{"compound": "gas-phase oxidative addition Ir(C2H4)Cp + H2O → IrH(C2H4)Cp(OH)", "method": "CCSD(T)//ωB97X-D3(BJ)", "remark": "the same calculation in ωB97M-V missed its lab check on activation energies; its basis overbinds saddles with such heavy atoms, so the barrier is probably too low", "activation enthalpy at 298 K relative to the separated reactants on the singlet surface [kJ mol⁻¹]": 2.6}
{"compound": "InP (F-43m) with Te on 3.7% of the P sites (7.3×10²⁰ cm⁻³)", "system": "periodic array of neutral dopants, at the undoped r2SCAN+rVV10 lattice, no spin-orbit coupling", "method": "DFT-r2SCAN", "remark": "not checked against measurements", "doped-to-undoped band velocity ratio at the Fermi surface, corrected for supercell band folding": 1, "unfolded spectral weight at the Fermi wave vector kF [%]": 97, "Te-projected weight of the band at EF [%]": 1.5, "projection of the pristine host band onto the atom the dopant replaces, at the Fermi surface [%]": 1.4}
{"compound": "amorphous Al2O3 surface carrying 7.2 × 10¹⁴ OH/cm²", "system": "band of the bend of OH bonded to two Al (the 6th highest in wavenumber of 6 such; one mode per cell), 1.1 nm² cell", "method": "r2SCAN+rVV10", "remark": "one small patch, and a learned potential made the glass", "portion of the band attributable to the stated motion [%]": 72}
{"compound": "amorphous SiO2 with 4.1 OH per nm²", "system": "bis(ethylcyclopentadienyl)ruthenium adsorbed on a full inhibitor layer of methanesulfonic acid (bound by MeSO3H + OH* → CH3SO3* + H2O; 3.4 per nm²), 1.45 nm² cell", "method": "transition-state theory on HSE06-D3(BJ)//r2SCAN+rVV10", "remark": "not checked against measurements; one patch of a glass that a learned potential made; the slab has a lower form; with estimated vibrations", "Ea(molecular desorption, 250 °C) in the Arrhenius rate law [eV]": 0.72, "150 °C rate constant for desorption as the intact molecule, as log10(k/s⁻¹)": 9.6, "250 °C rate constant for desorption as the intact molecule, as log10(k/s⁻¹)": 11.3, "350 °C rate constant for desorption as the intact molecule, as log10(k/s⁻¹)": 12.4}